Crystal & Symmetry & System & Method & Average DOS within approximately ±0.2 eV of the Fermi level [states/eV per atom] \\
\hline
orthorhombic ordered Zr0.5Ti0.5N(0 1 0) slab & Pmmn, No. 59 & d_slab = 6.7 Å & DFT (PBEsol) & 0.384 \\